Relaxed structures from a DFT study of Be on In's site at the P core of the Lomer edge dislocation in InP (F-43m)

They can include metastable forms and reference structures, such as a clean host or a free molecule. Learned potentials proposed many of the starting structures, and made any amorphous part.

The defect in the dipole's cell (BeIn279P280, net moment 1 μB), relaxed in r2SCAN:
560
Lattice="20.6708 -20.9767 -2.0937 20.6722 20.9767 2.0832 0 0 16.707" pbc="T T T"
In 20.694 -18.76 -0.006
P 22.855 -17.255 -0.006
P 18.72 -17.209 -0.006
In 21.259 -12.771 -0.006
In 25.396 -12.797 -0.008
In 17.203 -12.651 -0.003
In 13.111 -12.483 -0.023
P 23.345 -11.258 -0.007
P 27.552 -11.339 -0.007
P 19.276 -11.201 -0.004
P 11.016 -11.107 -0.005
P 15.213 -11.121 -0.01
In 8.939 -6.94 0.005
In 13.102 -6.939 0.004
In 17.187 -6.835 -0.004
In 21.203 -6.74 -0.005
In 25.365 -6.721 -0.007
In 29.583 -6.637 -0.007
In 33.798 -6.639 -0.009
P 11.02 -5.571 0.025
P 6.937 -5.433 -0.001
P 15.104 -5.433 -0.002
P 19.121 -5.229 -0.004
P 23.235 -5.222 -0.005
P 27.42 -5.159 -0.01
P 35.97 -5.169 -0.01
P 31.691 -5.049 -0.008
In 9.653 -1.2 0.036
In 12.388 -1.199 0.036
In 1.557 -0.763 0.002
In 5.715 -0.84 0.007
In 16.326 -0.839 0.003
In 20.482 -0.761 -0.004
In 24.694 -0.726 -0.008
In 38.68 -0.73 -0.01
In 34.363 -0.619 -0.02
In 29.023 -0.538 -0.034
In 29.915 2.749 1.98
In 33.441 2.758 2.049
P 20.227 -20.207 2.083
In 23.119 -15.778 2.082
In 18.997 -15.744 2.082
P 25.277 -14.306 2.082
P 21.106 -14.246 2.084
P 17.109 -14.087 2.083
In 19.293 -9.755 2.084
In 23.366 -9.753 2.082
In 27.549 -9.786 2.081
In 11.019 -9.708 2.083
In 15.214 -9.718 2.08
P 8.916 -8.341 2.091
P 13.122 -8.34 2.09
P 17.26 -8.261 2.081
P 21.31 -8.219 2.084
P 25.452 -8.246 2.081
P 29.621 -8.196 2.081
In 11.021 -4.136 2.095
In 7.055 -4.017 2.09
In 14.987 -4.016 2.089
In 18.904 -3.765 2.086
In 23.025 -3.734 2.083
In 27.286 -3.626 2.067
In 36.113 -3.65 2.076
In 31.682 -3.487 2.077
P 9.072 -2.585 2.094
P 12.97 -2.585 2.093
P 5.252 -2.278 2.09
P 16.791 -2.278 2.086
P 20.883 -2.22 2.083
P 25.05 -2.202 2.08
P 38.338 -2.206 2.079
P 29.381 -2.065 2.05
P 34.014 -2.103 2.073
In 8.504 2.023 2.092
In 13.54 2.024 2.091
In 4.206 2.189 2.09
In 17.837 2.19 2.086
In 22.02 2.217 2.084
In 26.117 2.253 2.075
In 37.268 2.252 2.075
P 11.021 3.219 2.087
P 6.457 3.618 2.087
P 15.586 3.618 2.085
P 19.859 3.721 2.084
P 23.991 3.767 2.082
P 27.815 4.077 2.065
P 35.558 4.066 2.074
P 31.679 4.482 2.065
In 8.944 8.024 2.087
In 13.103 8.023 2.086
In 17.325 8.175 2.082
In 21.466 8.199 2.08
In 25.536 8.286 2.053
In 29.585 8.502 2.068
P 11.024 9.616 2.086
P 15.167 9.635 2.084
P 19.378 9.712 2.082
P 23.461 9.752 2.072
P 27.489 9.865 2.078
In 25.527 14.141 2.08
In 17.356 14.246 2.084
In 21.516 14.231 2.082
P 23.593 15.748 2.083
P 19.482 15.751 2.083
P 30.57 1.403 4.131
In 20.698 -18.76 4.171
P 22.857 -17.254 4.171
P 18.724 -17.208 4.172
In 21.26 -12.769 4.172
In 25.396 -12.797 4.172
In 17.204 -12.658 4.173
In 13.126 -12.462 4.174
P 23.347 -11.256 4.173
P 27.552 -11.338 4.171
P 19.275 -11.203 4.173
P 11.019 -11.103 4.175
P 15.228 -11.111 4.173
In 8.945 -6.932 4.175
In 13.095 -6.93 4.173
In 17.185 -6.843 4.173
In 21.204 -6.739 4.172
In 25.369 -6.718 4.167
In 29.584 -6.636 4.168
In 33.801 -6.639 4.167
P 11.02 -5.552 4.174
P 6.933 -5.44 4.175
P 15.108 -5.439 4.173
P 19.12 -5.234 4.172
P 23.237 -5.222 4.171
P 27.424 -5.151 4.16
P 35.97 -5.167 4.166
P 31.693 -5.048 4.165
In 9.652 -1.218 4.174
In 12.391 -1.218 4.173
In 1.562 -0.764 4.176
In 5.72 -0.84 4.176
In 16.325 -0.84 4.173
In 20.483 -0.764 4.171
In 24.697 -0.73 4.169
In 38.693 -0.733 4.167
In 28.985 -0.631 4.164
In 34.402 -0.637 4.164
P 7.935 0.622 4.175
P 14.108 0.621 4.173
P 3.751 0.741 4.176
P 18.293 0.741 4.172
P 22.487 0.769 4.171
P 26.704 0.832 4.17
P 36.682 0.83 4.167
P 32.802 1.389 4.158
In 11.022 4.82 4.174
In 6.653 5.115 4.175
In 15.392 5.115 4.173
In 19.597 5.197 4.172
In 23.719 5.229 4.168
In 27.702 5.492 4.158
In 35.679 5.497 4.163
In 31.685 5.811 4.16
P 8.919 6.454 4.175
P 13.124 6.454 4.174
P 17.437 6.67 4.173
P 21.61 6.728 4.172
P 25.604 6.888 4.167
P 29.586 7.132 4.169
P 33.79 7.128 4.166
In 11.022 11.182 4.174
In 15.168 11.188 4.172
In 19.354 11.215 4.171
In 23.43 11.204 4.16
In 27.492 11.262 4.167
P 17.268 12.724 4.172
P 21.412 12.747 4.167
P 25.449 12.719 4.167
P 13.095 12.779 4.173
In 19.695 17.237 4.173
In 23.812 17.21 4.173
P 21.833 18.756 4.172
P 20.228 -20.207 6.26
In 23.121 -15.779 6.26
In 18.998 -15.744 6.262
P 25.281 -14.309 6.261
P 21.107 -14.246 6.261
P 17.109 -14.088 6.263
In 19.294 -9.755 6.261
In 27.549 -9.784 6.259
In 11.02 -9.708 6.266
In 15.215 -9.717 6.267
In 23.369 -9.749 6.26
P 8.916 -8.34 6.259
P 13.123 -8.339 6.258
P 17.261 -8.261 6.265
P 21.311 -8.218 6.26
P 25.455 -8.239 6.259
P 29.621 -8.193 6.258
In 11.021 -4.136 6.253
In 7.056 -4.017 6.259
In 14.987 -4.017 6.258
In 18.902 -3.767 6.258
In 23.023 -3.734 6.259
In 36.118 -3.654 6.256
In 27.273 -3.648 6.258
In 31.69 -3.5 6.257
P 9.072 -2.584 6.254
P 12.969 -2.586 6.254
P 5.253 -2.278 6.262
P 16.79 -2.278 6.259
P 20.881 -2.221 6.259
P 25.049 -2.202 6.259
P 38.341 -2.207 6.255
P 29.371 -2.1 6.258
P 34.019 -2.107 6.257
In 8.505 2.023 6.257
In 13.54 2.022 6.256
In 4.208 2.189 6.263
In 17.837 2.189 6.259
In 22.018 2.215 6.26
In 26.111 2.249 6.259
In 37.276 2.251 6.256
In 29.916 2.753 6.257
In 33.46 2.755 6.258
P 11.022 3.219 6.261
P 6.458 3.619 6.263
P 15.585 3.618 6.261
P 19.858 3.721 6.261
P 23.99 3.767 6.26
P 27.812 4.073 6.258
P 35.569 4.069 6.257
P 31.688 4.472 6.258
In 8.943 8.025 6.262
In 13.101 8.024 6.261
In 17.319 8.178 6.263
In 21.457 8.202 6.261
In 25.508 8.315 6.259
In 29.582 8.517 6.258
P 11.022 9.617 6.263
P 15.163 9.637 6.262
P 19.37 9.715 6.262
P 23.439 9.772 6.26
P 27.48 9.868 6.259
In 25.525 14.135 6.259
In 17.356 14.246 6.261
In 21.518 14.223 6.26
P 19.485 15.746 6.26
P 23.591 15.744 6.26
In 20.697 -18.761 8.349
P 22.859 -17.257 8.348
In 21.26 -12.77 8.349
In 25.397 -12.796 8.348
In 17.203 -12.651 8.349
P 23.346 -11.256 8.347
P 27.553 -11.339 8.347
P 19.277 -11.201 8.349
In 8.94 -6.94 8.345
In 13.102 -6.939 8.344
In 21.203 -6.739 8.348
In 29.584 -6.636 8.348
In 33.801 -6.638 8.348
P 11.021 -5.571 8.323
P 15.105 -5.432 8.35
P 19.122 -5.228 8.349
P 23.236 -5.221 8.348
P 35.971 -5.166 8.348
In 9.654 -1.201 8.312
In 12.39 -1.202 8.312
In 5.718 -0.841 8.345
In 16.326 -0.841 8.342
In 20.482 -0.764 8.348
In 24.696 -0.73 8.35
In 38.694 -0.733 8.344
In 34.402 -0.637 8.349
P 7.933 0.626 8.348
P 14.111 0.625 8.347
P 18.291 0.742 8.348
P 22.486 0.769 8.348
P 26.704 0.832 8.349
P 36.683 0.829 8.345
In 11.022 4.825 8.343
In 19.595 5.197 8.349
P 21.609 6.728 8.349
P 29.586 7.132 8.347
P 33.79 7.128 8.348
In 19.697 17.236 8.348
In 23.813 17.209 8.346
P 21.834 18.756 8.348
P 18.722 -17.21 8.35
In 13.111 -12.482 8.37
P 11.016 -11.107 8.353
P 15.213 -11.12 8.356
In 17.188 -6.835 8.35
In 25.368 -6.717 8.351
P 6.938 -5.432 8.351
P 27.423 -5.151 8.357
P 31.693 -5.047 8.351
In 1.563 -0.764 8.351
In 28.984 -0.631 8.353
P 3.752 0.742 8.352
P 30.569 1.403 8.384
P 32.802 1.389 8.357
In 6.656 5.11 8.354
In 15.388 5.11 8.352
In 23.718 5.229 8.351
In 27.702 5.492 8.358
In 35.679 5.497 8.35
In 31.685 5.811 8.355
P 8.919 6.455 8.351
P 13.125 6.454 8.35
P 17.434 6.666 8.352
P 25.604 6.888 8.351
In 11.022 11.184 8.351
In 15.167 11.189 8.351
In 19.354 11.217 8.351
In 23.431 11.205 8.359
In 27.492 11.262 8.35
P 17.267 12.726 8.351
P 21.413 12.748 8.353
P 25.449 12.719 8.351
P 13.095 12.781 8.351
P 20.228 -20.208 10.437
In 23.121 -15.78 10.437
In 18.996 -15.745 10.439
P 25.281 -14.309 10.436
P 21.107 -14.248 10.437
P 17.114 -14.081 10.437
In 19.294 -9.755 10.438
In 23.367 -9.752 10.436
In 27.55 -9.786 10.435
In 11.02 -9.706 10.439
In 15.217 -9.709 10.437
P 8.92 -8.333 10.438
P 13.121 -8.333 10.436
P 17.264 -8.256 10.438
P 21.311 -8.218 10.437
P 25.453 -8.245 10.436
P 29.622 -8.196 10.435
In 11.022 -4.198 10.415
In 7.046 -4.021 10.442
In 14.998 -4.021 10.441
In 18.9 -3.764 10.437
In 23.021 -3.734 10.436
In 27.285 -3.625 10.45
In 36.115 -3.649 10.437
In 31.682 -3.486 10.438
P 9.101 -2.607 10.385
P 12.942 -2.608 10.386
P 5.261 -2.269 10.441
P 16.783 -2.269 10.439
P 20.877 -2.217 10.439
P 25.046 -2.202 10.439
P 38.341 -2.205 10.433
P 34.015 -2.103 10.441
In 8.524 2.021 10.428
In 13.521 2.021 10.427
In 4.213 2.191 10.437
In 17.831 2.191 10.432
In 22.017 2.217 10.436
In 26.116 2.253 10.444
In 37.269 2.252 10.436
P 11.022 3.228 10.435
P 6.47 3.61 10.444
P 15.573 3.61 10.442
P 19.854 3.72 10.437
P 23.989 3.766 10.438
P 35.559 4.066 10.439
In 8.945 8.025 10.439
In 13.102 8.023 10.439
In 17.324 8.176 10.44
In 21.465 8.2 10.441
In 29.585 8.502 10.448
P 11.024 9.617 10.439
P 15.166 9.635 10.439
P 19.377 9.713 10.439
P 23.461 9.752 10.446
P 27.489 9.865 10.44
In 25.528 14.141 10.438
In 17.356 14.248 10.44
In 21.516 14.231 10.438
P 23.594 15.749 10.437
P 19.483 15.751 10.438
P 29.38 -2.064 10.467
In 29.914 2.749 10.534
In 33.441 2.758 10.466
P 27.814 4.076 10.451
P 31.679 4.482 10.451
In 25.536 8.286 10.464
In 20.688 -18.759 12.527
P 22.854 -17.257 12.525
P 18.71 -17.212 12.525
In 21.261 -12.77 12.525
In 25.397 -12.797 12.524
In 17.206 -12.651 12.526
In 13.128 -12.461 12.527
P 23.347 -11.257 12.524
P 27.553 -11.339 12.524
P 19.279 -11.201 12.526
P 11.021 -11.101 12.528
P 15.227 -11.106 12.527
In 8.945 -6.94 12.528
In 13.097 -6.94 12.527
In 17.188 -6.837 12.526
In 21.202 -6.739 12.525
In 25.364 -6.72 12.524
In 29.583 -6.636 12.523
In 33.798 -6.638 12.523
P 11.021 -5.556 12.528
P 6.94 -5.434 12.529
P 15.101 -5.434 12.527
P 19.119 -5.228 12.526
P 23.234 -5.222 12.525
P 27.419 -5.158 12.527
P 35.971 -5.169 12.523
P 31.691 -5.048 12.523
In 9.536 -1.367 12.529
In 12.507 -1.366 12.529
In 1.565 -0.763 12.531
In 5.725 -0.836 12.53
In 16.318 -0.835 12.528
In 20.475 -0.761 12.528
In 24.69 -0.726 12.528
In 38.684 -0.729 12.522
In 34.364 -0.619 12.534
P 7.992 0.613 12.529
P 14.051 0.612 12.527
P 3.761 0.748 12.53
P 18.28 0.748 12.525
P 22.48 0.769 12.523
P 26.69 0.827 12.523
P 36.667 0.828 12.521
In 11.024 4.825 12.529
In 6.658 5.113 12.529
In 15.393 5.112 12.528
In 19.607 5.194 12.529
In 23.74 5.228 12.533
In 35.685 5.507 12.522
P 8.921 6.455 12.528
P 13.128 6.454 12.528
P 17.443 6.664 12.527
P 21.624 6.722 12.527
P 25.663 6.841 12.547
P 29.592 7.116 12.531
P 33.767 7.102 12.541
In 11.023 11.183 12.528
In 15.168 11.188 12.528
In 19.356 11.217 12.527
In 23.429 11.21 12.526
In 27.497 11.266 12.526
P 17.269 12.724 12.527
P 25.451 12.721 12.525
P 13.096 12.779 12.528
P 21.412 12.751 12.526
In 19.699 17.239 12.527
In 23.817 17.212 12.525
P 21.839 18.759 12.525
In 29.022 -0.538 12.552
P 32.749 1.397 12.556
In 27.761 5.405 12.622
In 31.673 5.756 12.597
P 30.516 1.552 12.747
P 20.221 -20.207 14.614
In 23.12 -15.78 14.613
In 18.995 -15.745 14.612
P 25.281 -14.31 14.61
P 21.106 -14.248 14.613
P 17.114 -14.081 14.616
In 19.294 -9.755 14.614
In 23.366 -9.752 14.612
In 27.55 -9.785 14.612
In 11.02 -9.706 14.616
In 15.217 -9.709 14.617
P 8.92 -8.333 14.619
P 13.121 -8.333 14.618
P 17.264 -8.257 14.615
P 21.31 -8.218 14.614
P 25.452 -8.245 14.612
P 29.622 -8.196 14.611
In 11.021 -4.198 14.641
In 7.045 -4.022 14.615
In 14.997 -4.021 14.614
In 18.898 -3.765 14.615
In 23.02 -3.734 14.613
In 36.112 -3.651 14.61
In 27.28 -3.631 14.612
In 31.669 -3.49 14.611
P 5.26 -2.269 14.618
P 16.782 -2.27 14.615
P 20.875 -2.219 14.614
P 25.044 -2.204 14.613
P 38.337 -2.205 14.609
P 29.368 -2.081 14.612
P 34.007 -2.114 14.61
In 8.523 2.021 14.63
In 13.529 2.022 14.628
In 4.21 2.191 14.624
In 17.851 2.194 14.62
In 22.069 2.223 14.615
In 26.232 2.294 14.613
In 37.247 2.256 14.609
Be 30.038 2.795 14.61
In 33.425 2.797 14.611
P 11.024 3.228 14.621
P 6.468 3.61 14.614
P 15.585 3.609 14.612
P 19.885 3.716 14.614
P 24.058 3.762 14.613
P 28.15 3.877 14.611
P 35.551 4.084 14.61
P 31.488 4.313 14.611
In 8.945 8.024 14.618
In 13.103 8.023 14.617
In 17.325 8.176 14.615
In 21.465 8.199 14.613
In 25.523 8.299 14.612
In 29.587 8.509 14.611
P 11.024 9.617 14.617
P 15.167 9.634 14.615
P 19.377 9.712 14.614
P 23.452 9.761 14.613
P 27.487 9.868 14.612
In 25.526 14.14 14.612
In 17.357 14.247 14.615
In 21.517 14.231 14.614
P 23.595 15.75 14.613
P 19.484 15.751 14.615
P 9.1 -2.608 14.672
P 12.941 -2.608 14.672
P 30.516 1.551 16.475
In 27.762 5.405 16.601
In 31.672 5.756 16.625
P 7.93 0.626 16.709
P 14.112 0.626 16.708
P 3.748 0.742 16.708
P 18.292 0.742 16.705
P 22.487 0.769 16.704
P 26.693 0.827 16.702
P 36.665 0.829 16.697
P 32.749 1.397 16.667
In 11.024 4.825 16.713
In 6.657 5.11 16.704
In 15.394 5.109 16.701
In 19.609 5.194 16.699
In 23.741 5.228 16.693
In 35.685 5.508 16.698
P 8.92 6.454 16.706
P 13.129 6.453 16.705
P 17.443 6.663 16.701
P 21.625 6.723 16.7
P 25.664 6.841 16.677
P 29.592 7.117 16.693
P 33.766 7.102 16.679
In 11.022 11.182 16.705
In 15.168 11.188 16.703
In 19.356 11.216 16.702
In 23.429 11.209 16.699
In 27.497 11.266 16.698
P 17.269 12.724 16.703
P 25.451 12.721 16.7
P 13.095 12.779 16.704
P 21.412 12.751 16.701
In 19.697 17.24 16.703
In 23.816 17.211 16.702
P 21.838 18.759 16.702
